{"formula": "alpha-Sr2V2O7", "xc": "DFT-r2SCAN", "magnetization M [Bohr magnetons per atom]": 0.00}
{"formula": "InSeF", "sg": "C2/m", "xc": "r2SCAN+rVV10", "magnetization M [Bohr magnetons per atom]": 0.00}
{"formula": "scandium zirconium molybdenum carbide (Sc3ZrMo4C8)", "sg": "P-3m1", "xc": "DFT-PBEsol", "magnetization M [Bohr magnetons per atom]": 0.00}
{"formula": "lithium calcium antimonide (LiCaSb)", "sg": "Pnma", "xc": "DFT-r2SCAN", "magnetization M [Bohr magnetons per atom]": 0.00}
{"formula": "sodium cobalt beryllium hydride (NaCoBeH6)", "sg": "P3m1", "xc": "DFT-r2SCAN", "magnetization M [Bohr magnetons per atom]": 0.00}
{"formula": "beta-MoB", "xc": "DFT-r2SCAN", "magnetization M [Bohr magnetons per atom]": 0.00}
{"formula": "barium platinum bismuth arsenide (BaPtBiAs)", "sg": "Cmcm", "xc": "r2SCAN+rVV10", "magnetization M [Bohr magnetons per atom]": 0.00}
{"formula": "actinium magnesium tin hydride (AcMgSnH)", "sg": "P3m1", "xc": "r2SCAN+rVV10", "magnetization M [Bohr magnetons per atom]": 0.00}
{"formula": "radium niobium oxide (Ra2Nb2O7)", "sg": "Cmc21", "xc": "DFT-r2SCAN", "magnetization M [Bohr magnetons per atom]": 0.00}
{"formula": "AgZnPS4", "sg": "I-4", "xc": "DFT-PBE", "magnetization M [Bohr magnetons per atom]": 0.00}
{"formula": "NaLi2(N3)3", "sg": "R-3c", "xc": "DFT-r2SCAN", "magnetization M [Bohr magnetons per atom]": 0.00}
{"formula": "Nb3ReCo2", "sg": "Fmm2", "xc": "DFT-r2SCAN", "magnetization M [Bohr magnetons per atom]": 0.00}
{"formula": "lithium gold nitride (Li5AuN2)", "sg": "P6/mmm", "xc": "DFT-r2SCAN", "magnetization M [Bohr magnetons per atom]": 0.00}
{"formula": "CsCl-type LaHg", "sg": "Pm-3m", "xc": "r2SCAN+rVV10", "magnetization M [Bohr magnetons per atom]": 0.20}
{"formula": "Ba3InS4Cl", "sg": "I4/mcm", "xc": "r2SCAN+rVV10", "magnetization M [Bohr magnetons per atom]": 0.00}
{"formula": "Ac2O2(CN2)", "sg": "P-3m1", "xc": "r2SCAN+rVV10", "magnetization M [Bohr magnetons per atom]": 0.00}
{"formula": "tungsten beryllium boride (WBeB)", "sg": "P63/mmc", "xc": "DFT-PBEsol", "magnetization M [Bohr magnetons per atom]": 0.00}
{"formula": "magnesium tin nitride (MgSnN2)", "sg": "I-42d", "xc": "DFT-HSE06", "magnetization M [Bohr magnetons per atom]": 0.00}
{"formula": "barium silver copper telluride (BaAg2CuTe3)", "sg": "P4/nmm", "xc": "DFT-r2SCAN", "magnetization M [Bohr magnetons per atom]": 0.00}
{"formula": "RbI2Br", "sg": "Cm", "xc": "r2SCAN+rVV10", "magnetization M [Bohr magnetons per atom]": 0.00}
{"formula": "VSbO4", "sg": "C2/c", "xc": "DFT-r2SCAN", "magnetization M [Bohr magnetons per atom]": 0.00}
{"formula": "RbAlO2", "sg": "Fd-3m", "xc": "DFT-r2SCAN", "magnetization M [Bohr magnetons per atom]": 0.00}
{"formula": "lithium titanium oxide (Li2Ti8O17)", "sg": "C2/m", "xc": "r2SCAN+rVV10", "magnetization M [Bohr magnetons per atom]": 0.00}
{"formula": "La3Si3F2", "sg": "Cmcm", "xc": "r2SCAN+rVV10", "remark": "the magnetic order is undecided", "magnetization M [Bohr magnetons per atom]": 0.09}